First-principles data

| formula | case | theory | remark | result |
|---|---|---|---|---|
| surface reaction CH$_3$C(CH$_2$)OH_ads → CH$_3$C(CH)OH_ads + H_ads on single-crystal Ni(111) | - | harmonic transition-state theory on r2SCAN+rVV10//rev-vdW-DF2 | the same calculation in rev-vdW-DF2 missed its lab check on barriers | log10 of the rate constant of the forward reaction in s⁻¹ at 200 °C 9.5; log10 of the rate constant of the forward reaction in s⁻¹ at 300 °C 10.1; log10 of the rate constant of the forward reaction in s⁻¹ at 400 °C 10.5; base-10 logarithm of the per-site reverse rate constant in s⁻¹ at 300 °C and unit coverages 7.7; log10 of the fraction of gas-phase collisions with the surface that lead to reaction at 300 °C 0.0 |
| the reaction N2H4* → 2 NH2* on Ru(0001) precovered with 1.9 acac per nm² | 1.59 nm² cell, acac: acetylacetonate | harmonic transition-state theory on rev-vdW-DF2 | this method missed its lab check on clean surfaces' barriers | log10 of the rate constant of the forward reaction in s⁻¹ at 200 °C 7.6; log10 of the rate constant of the forward reaction in s⁻¹ at 300 °C 8.6; log10 of the rate constant of the forward reaction in s⁻¹ at 400 °C 9.4; base-10 logarithm of the per-site reverse rate constant in s⁻¹ at 300 °C and unit coverages -2.0 |
| Ti(NH$_2$)F* + H* → Ti(NH$_2$)* + HF* on TiN(100) (N/Ti termination) | - | harmonic transition-state theory on rev-vdW-DF2 | this method missed its lab check on barriers; freeing the products takes more than this barrier; a much lower path may exist; a reactant or product has no intact minimum | log10 of the forward reaction rate per site in s⁻¹ at unit coverages and 200 °C -14.7; log10 of the forward reaction rate per site in s⁻¹ at unit coverages and 300 °C -9.8; log10 of the forward reaction rate per site in s⁻¹ at unit coverages and 400 °C -6.4 |
| the reaction Al(CH3)3* → Al(CH3)2* + CH3* on Al/Ni-terminated NiAl(110) precovered with 7.5 Cl per nm² | 0.94 nm² cell | harmonic transition-state theory on rev-vdW-DF2 | this method missed its lab check on clean surfaces' barriers | log10 of the rate constant of the forward reaction in s⁻¹ at 200 °C 3.4; log10 of the rate constant of the forward reaction in s⁻¹ at 300 °C 4.6; log10 of the rate constant of the forward reaction in s⁻¹ at 400 °C 5.4; log10 of the reactive sticking coefficient at 300 °C, neglecting site blocking by the layer -7.4 |
| CHC(ads) → CH(ads) + C(ads) on Si-terminated TaSi$_2$(10-12) | - | harmonic transition-state theory on optB88-vdW//rev-vdW-DF2 | the same calculation in rev-vdW-DF2 missed its lab check on barriers | log10 of the rate constant of the forward reaction in s⁻¹ at 200 °C 1.8; log10 of the rate constant of the forward reaction in s⁻¹ at 300 °C 3.8; log10 of the rate constant of the forward reaction in s⁻¹ at 400 °C 5.2 |
| CH$_3$CH$_2$CH$_2$CH$_3$(ads) → CH$_3$CH$_2$CH$_2$CH$_2$(ads) + H(ads) on Al-terminated RuAl(100) | - | harmonic transition-state theory on RPBE//rev-vdW-DF2 | the reactant is unbound in this method, so this means little | log10 of the rate constant of the forward reaction in s⁻¹ at 200 °C -5.1; log10 of the rate constant of the forward reaction in s⁻¹ at 300 °C -2.2; log10 of the rate constant of the forward reaction in s⁻¹ at 400 °C -0.1 |
| surface reaction AlH(CH$_3$)$_2$(ads) + TiF$_4$(ads) → AlH(CH$_3$)$_2$F(ads) + TiF$_3$(ads) on Al-terminated Al$_3$Ti(110) | - | harmonic transition-state theory on r2SCAN+rVV10//rev-vdW-DF2 | the same calculation in rev-vdW-DF2 missed its lab check on barriers | log10 of the forward reaction rate per site in s⁻¹ at unit coverages and 200 °C 2.4; log10 of the forward reaction rate per site in s⁻¹ at unit coverages and 300 °C 4.4; log10 of the forward reaction rate per site in s⁻¹ at unit coverages and 400 °C 5.8 |
| formation of CHCHCHC* and adsorbed atomic carbon from CCHCHCHC* on rhodium (111) precovered with N at an areal density of 4.0 at./nm² | surface cell area 1.01 nm² | harmonic transition-state theory on r2SCAN+rVV10//rev-vdW-DF2 | the same calculation in rev-vdW-DF2 missed its lab check on clean surfaces' barriers; the slab's lower magnetic state isn't used | log10 of the rate constant of the forward reaction in s⁻¹ at 200 °C -5.2; log10 of the rate constant of the forward reaction in s⁻¹ at 300 °C -2.1; log10 of the rate constant of the forward reaction in s⁻¹ at 400 °C 0.1 |
| SiH$_2$N(CH$_3$)$_2$(ads) → SiHN(CH$_3$)$_2$(ads) + H(ads) on Si-terminated Mo$_5$Si$_3$(110) | - | harmonic transition-state theory on r2SCAN+rVV10//rev-vdW-DF2 | the same calculation in rev-vdW-DF2 missed its lab check on barriers; the barrier may be too low, as DFT didn't follow the whole path | log10 of the rate constant of the forward reaction in s⁻¹ at 200 °C 6.4; log10 of the rate constant of the forward reaction in s⁻¹ at 300 °C 7.6; log10 of the rate constant of the forward reaction in s⁻¹ at 400 °C 8.4; base-10 logarithm of the per-site reverse rate constant in s⁻¹ at 300 °C and unit coverages 5.2 |
| the reaction CH2CHCHC* → CHCHCHC* + H* on Co/Si-terminated CoSi(100) | - | harmonic transition-state theory on optB88-vdW//rev-vdW-DF2 | the same calculation in rev-vdW-DF2 missed its lab check on barriers | log10 of the rate constant of the forward reaction in s⁻¹ at 200 °C 9.8; log10 of the rate constant of the forward reaction in s⁻¹ at 300 °C 10.4; log10 of the rate constant of the forward reaction in s⁻¹ at 400 °C 10.7; base-10 logarithm of the per-site reverse rate constant in s⁻¹ at 300 °C and unit coverages 9.4 |
| formation of cyclo[C(CH$_3$)(SiI)CHCHCHCH]* and I* from cyclo[C(CH$_3$)(SiI$_2$)CHCHCHCH]* on the Si termination of PtSi(011) (lattice constants b < a < c) | - | harmonic transition-state theory on RPBE//rev-vdW-DF2 | the saddle has no imaginary mode on a rigid slab | log10 of the rate constant of the forward reaction in s⁻¹ at 200 °C 9.0; log10 of the rate constant of the forward reaction in s⁻¹ at 300 °C 9.7; log10 of the rate constant of the forward reaction in s⁻¹ at 400 °C 10.1; base-10 logarithm of the per-site reverse rate constant in s⁻¹ at 300 °C and unit coverages 6.3 |
| surface-mediated loss of the CH$_3$C(O)CHC(CH$_2$)O ligand, Cu(CH$_3$C(O)CHC(CH$_2$)O)* → Cu* + CH$_3$C(O)CHC(CH$_2$)O*, on Al-terminated θ-CuAl$_2$(001) | - | harmonic transition-state theory on r2SCAN+rVV10//rev-vdW-DF2 | the same calculation in rev-vdW-DF2 missed its lab check on barriers | log10 of the rate constant of the forward reaction in s⁻¹ at 200 °C 9.5; log10 of the rate constant of the forward reaction in s⁻¹ at 300 °C 10.1; log10 of the rate constant of the forward reaction in s⁻¹ at 400 °C 10.5 |
| the reaction CHNH2* → CNH2* + H* on Al-terminated Al3Ta(110) | - | harmonic transition-state theory on r2SCAN+rVV10//rev-vdW-DF2 | the same calculation in rev-vdW-DF2 missed its lab check on barriers | log10 of the rate constant of the forward reaction in s⁻¹ at 200 °C 4.5; log10 of the rate constant of the forward reaction in s⁻¹ at 300 °C 6.1; log10 of the rate constant of the forward reaction in s⁻¹ at 400 °C 7.3; base-10 logarithm of the per-site reverse rate constant in s⁻¹ at 300 °C and unit coverages 12.5 |
| *NH$_2$ → *NH + *H on t-MoSi$_2$(112) (tetragonal phase, Si-terminated) | - | harmonic transition-state theory on optB88-vdW//rev-vdW-DF2 | the same calculation in rev-vdW-DF2 missed its lab check on barriers | log10 of the rate constant of the forward reaction in s⁻¹ at 200 °C -4.6; log10 of the rate constant of the forward reaction in s⁻¹ at 300 °C -1.7; log10 of the rate constant of the forward reaction in s⁻¹ at 400 °C 0.3; base-10 logarithm of the per-site reverse rate constant in s⁻¹ at 300 °C and unit coverages -2.6 |
| the reaction HCO* → CO* + H* on Mo(110) | - | harmonic transition-state theory on RPBE//rev-vdW-DF2 | - | log10 of the rate constant of the forward reaction in s⁻¹ at 200 °C 9.0; log10 of the rate constant of the forward reaction in s⁻¹ at 300 °C 9.8; log10 of the rate constant of the forward reaction in s⁻¹ at 400 °C 10.4; base-10 logarithm of the per-site reverse rate constant in s⁻¹ at 300 °C and unit coverages 5.8 |
| the reaction Al(N(CH3)2)F* → Al(N(CH3)2)* + F* on Al-terminated γ-TiAl(110) | - | harmonic transition-state theory on optB88-vdW//rev-vdW-DF2 | the same calculation in rev-vdW-DF2 missed its lab check on barriers | log10 of the rate constant of the forward reaction in s⁻¹ at 200 °C 2.4; log10 of the rate constant of the forward reaction in s⁻¹ at 300 °C 4.2; log10 of the rate constant of the forward reaction in s⁻¹ at 400 °C 5.4; base-10 logarithm of the per-site reverse rate constant in s⁻¹ at 300 °C and unit coverages 11.3 |
| the reaction Al(CH3)F2* → Al(CH3)F* + F* on Al/Co-terminated CoAl(110) | - | harmonic transition-state theory on optB88-vdW//rev-vdW-DF2 | the same calculation in rev-vdW-DF2 missed its lab check on barriers | log10 of the rate constant of the forward reaction in s⁻¹ at 200 °C 6.7; log10 of the rate constant of the forward reaction in s⁻¹ at 300 °C 7.9; log10 of the rate constant of the forward reaction in s⁻¹ at 400 °C 8.7; base-10 logarithm of the per-site reverse rate constant in s⁻¹ at 300 °C and unit coverages 12.0; log10 of the fraction of gas-phase collisions with the surface that lead to reaction at 300 °C 0.0 |
| dissociation of SiBrI* into SiI* and Br* on the Si-terminated TiSi(210) surface (lattice parameters b < c < a) | - | harmonic transition-state theory on r2SCAN+rVV10//rev-vdW-DF2 | the same calculation in rev-vdW-DF2 missed its lab check on barriers | log10 of the rate constant of the forward reaction in s⁻¹ at 200 °C 10.8; log10 of the rate constant of the forward reaction in s⁻¹ at 300 °C 11.1; log10 of the rate constant of the forward reaction in s⁻¹ at 400 °C 11.4; base-10 logarithm of the per-site reverse rate constant in s⁻¹ at 300 °C and unit coverages 11.6 |
| the reaction NiCl* + H* → Ni* + HCl* on Ni-terminated δ-Ni2Si(100) (axes b < a < c) | - | harmonic transition-state theory on r2SCAN+rVV10//rev-vdW-DF2 | the same calculation in rev-vdW-DF2 missed its lab check on barriers; the saddle is mainly another motion than the bond's breaking | log10 of the forward reaction rate per site in s⁻¹ at unit coverages and 200 °C -1.8; log10 of the forward reaction rate per site in s⁻¹ at unit coverages and 300 °C 0.9; log10 of the forward reaction rate per site in s⁻¹ at unit coverages and 400 °C 2.9; base-10 logarithm of the per-site reverse rate constant in s⁻¹ at 300 °C and unit coverages 12.2 |
| Ta(NH$_3$)F* → TaF* + NH$_3$* on the N-terminated ε-TaN(10-11) surface | - | harmonic transition-state theory on RPBE//rev-vdW-DF2 | the barrier may be too low, as DFT didn't follow the whole path; the saddle is mainly another motion than the bond's breaking | log10 of the rate constant of the forward reaction in s⁻¹ at 200 °C 8.3; log10 of the rate constant of the forward reaction in s⁻¹ at 300 °C 9.1; log10 of the rate constant of the forward reaction in s⁻¹ at 400 °C 9.6; base-10 logarithm of the per-site reverse rate constant in s⁻¹ at 300 °C and unit coverages 5.4 |
| the reaction SiHCl2* → SiCl2* + H* on Si-terminated IrSi(011) (axes b < a < c) | - | harmonic transition-state theory on rev-vdW-DF2 | this method missed its lab check on barriers; a lower path, on which other bonds change too, may exist | log10 of the rate constant of the forward reaction in s⁻¹ at 200 °C 8.6; log10 of the rate constant of the forward reaction in s⁻¹ at 300 °C 9.4; log10 of the rate constant of the forward reaction in s⁻¹ at 400 °C 10.0; base-10 logarithm of the per-site reverse rate constant in s⁻¹ at 300 °C and unit coverages 6.7 |
| hfac ligand decomposition on Cu(111) (hfac* → CF$_3$C(O)CC(CF$_3$)O* + H*) | hfac: hexafluoroacetylacetonate | harmonic transition-state theory on rev-vdW-DF2 | this method missed its lab check on barriers | log10 of the rate constant of the forward reaction in s⁻¹ at 200 °C 1.7; log10 of the rate constant of the forward reaction in s⁻¹ at 300 °C 3.6; log10 of the rate constant of the forward reaction in s⁻¹ at 400 °C 4.9; base-10 logarithm of the per-site reverse rate constant in s⁻¹ at 300 °C and unit coverages 6.7 |
| conversion of adsorbed CHCHO and adsorbed oxygen into adsorbed CHCO and adsorbed OH on W(110) | - | harmonic transition-state theory on r2SCAN+rVV10//rev-vdW-DF2 | the same calculation in rev-vdW-DF2 missed its lab check on barriers | log10 of the forward reaction rate per site in s⁻¹ at unit coverages and 200 °C -9.4; log10 of the forward reaction rate per site in s⁻¹ at unit coverages and 300 °C -5.5; log10 of the forward reaction rate per site in s⁻¹ at unit coverages and 400 °C -2.7; base-10 logarithm of the per-site reverse rate constant in s⁻¹ at 300 °C and unit coverages 0.7 |
| reaction AlH(EtCp)* → Al(EtCp)* + H* on Al/Ir-terminated IrAl(110) | - | harmonic transition-state theory on optB88-vdW//rev-vdW-DF2 | the same calculation in rev-vdW-DF2 missed its lab check on barriers; DFT didn't follow the whole path | log10 of the rate constant of the forward reaction in s⁻¹ at 200 °C 6.0; log10 of the rate constant of the forward reaction in s⁻¹ at 300 °C 7.2; log10 of the rate constant of the forward reaction in s⁻¹ at 400 °C 8.0; base-10 logarithm of the per-site reverse rate constant in s⁻¹ at 300 °C and unit coverages -0.5 |
| the reaction SiHCH3* → SiCH3* + H* on Ru/Si-terminated CsCl-type RuSi(110) | - | harmonic transition-state theory on r2SCAN+rVV10//rev-vdW-DF2 | the same calculation in rev-vdW-DF2 missed its lab check on barriers | log10 of the rate constant of the forward reaction in s⁻¹ at 200 °C 9.6; log10 of the rate constant of the forward reaction in s⁻¹ at 300 °C 10.3; log10 of the rate constant of the forward reaction in s⁻¹ at 400 °C 10.9; base-10 logarithm of the per-site reverse rate constant in s⁻¹ at 300 °C and unit coverages 10.0 |
| scission of surface-bound CCHCC into surface-bound CHC and C2 on Ir(211) | - | harmonic transition-state theory on rev-vdW-DF2 | this method missed its lab check on barriers | log10 of the rate constant of the forward reaction in s⁻¹ at 200 °C 2.8; log10 of the rate constant of the forward reaction in s⁻¹ at 300 °C 4.7; log10 of the rate constant of the forward reaction in s⁻¹ at 400 °C 6.1; base-10 logarithm of the per-site reverse rate constant in s⁻¹ at 300 °C and unit coverages -3.9 |
| step MoF$_2$* + H* → MoF* + HF* on Mo$_3$Si(110) with Si termination | - | harmonic transition-state theory on r2SCAN+rVV10//rev-vdW-DF2 | the same calculation in rev-vdW-DF2 missed its lab check on barriers; the saddle is only one stage's, and another may be higher; DFT didn't follow the whole path | log10 of the forward reaction rate per site in s⁻¹ at unit coverages and 200 °C -0.3; log10 of the forward reaction rate per site in s⁻¹ at unit coverages and 300 °C 2.1; log10 of the forward reaction rate per site in s⁻¹ at unit coverages and 400 °C 3.8; base-10 logarithm of the per-site reverse rate constant in s⁻¹ at 300 °C and unit coverages 6.0 |
| CH$_2$NH* dissociation into CH$_2$* and NH* on the Hf/N-terminated HfN(100) surface | - | harmonic transition-state theory on rev-vdW-DF2 | this method missed its lab check on barriers; the program warned about an electronic state | log10 of the rate constant of the forward reaction in s⁻¹ at 200 °C -0.3; log10 of the rate constant of the forward reaction in s⁻¹ at 300 °C 2.1; log10 of the rate constant of the forward reaction in s⁻¹ at 400 °C 3.8; base-10 logarithm of the per-site reverse rate constant in s⁻¹ at 300 °C and unit coverages 5.7; log10 of the fraction of gas-phase collisions with the surface that lead to reaction at 300 °C 0.0 |
| SiH$_3$OCH$_3$(ads) → SiH$_2$OCH$_3$(ads) + H(ads) on Si-terminated NbSi$_2$(10-12) | - | harmonic transition-state theory on RPBE//rev-vdW-DF2 | - | log10 of the rate constant of the forward reaction in s⁻¹ at 200 °C 13.0; log10 of the rate constant of the forward reaction in s⁻¹ at 300 °C 13.1; log10 of the rate constant of the forward reaction in s⁻¹ at 400 °C 13.1; log10 of the fraction of gas-phase collisions with the surface that lead to reaction at 300 °C -3.1 |
| reaction TiCpCl3* + SiI3* → TiCpCl2* + SiClI3* on Si-terminated C54-TiSi2(111) | - | harmonic transition-state theory on optB88-vdW//rev-vdW-DF2 | the same calculation in rev-vdW-DF2 missed its lab check on barriers; DFT didn't follow the whole path; further bonds break past the saddle | log10 of the forward reaction rate per site in s⁻¹ at unit coverages and 200 °C 2.7; log10 of the forward reaction rate per site in s⁻¹ at unit coverages and 300 °C 4.3; log10 of the forward reaction rate per site in s⁻¹ at unit coverages and 400 °C 5.4; base-10 logarithm of the per-site reverse rate constant in s⁻¹ at 300 °C and unit coverages 11.1 |
| reaction Al(MeCp)Cl* → AlCl* + (MeCp)* on Al/Sc-terminated Al3Sc(111) | - | harmonic transition-state theory on r2SCAN+rVV10//rev-vdW-DF2 | the same calculation in rev-vdW-DF2 missed its lab check on barriers; the saddle is mainly another motion than the bond's breaking | log10 of the rate constant of the forward reaction in s⁻¹ at 200 °C 9.2; log10 of the rate constant of the forward reaction in s⁻¹ at 300 °C 9.7; log10 of the rate constant of the forward reaction in s⁻¹ at 400 °C 10.0; base-10 logarithm of the per-site reverse rate constant in s⁻¹ at 300 °C and unit coverages 4.8 |